Crystal & System & Theory & Remark & log10 γ (reaction probability per gas-phase collision with the surface, no blocking by the layer, 300 °C) \\
\hline
the reaction HCOOH* → CHOH* + O* on Mo(110) precovered with 10.7 F per nm² & 1.12 nm² cell & harmonic transition-state theory on r2SCAN+rVV10//rev-vdW-DF2 & the same calculation in rev-vdW-DF2 missed its lab check on clean surfaces' barriers; the layer has a lower arrangement that the search missed; the layer rearranges into a higher form than its reference, and a lower one may exist; the barrier may be far too high, as the top wasn't joined to the reactant; any barrier to entering the layer is left out; no saddle, as the path falls straight to the products & 0.0 \\
RuO$_3$* dissociation to RuO$_2$* + O* on O/Ru(0001) with an initial coverage of 9.8 O atoms/nm² & supercell area of 1.02 nm² & harmonic transition-state theory on optB88-vdW//rev-vdW-DF2 & the same calculation in rev-vdW-DF2 missed its lab check on clean surfaces' barriers; any barrier to entering the layer is left out & 0.0 \\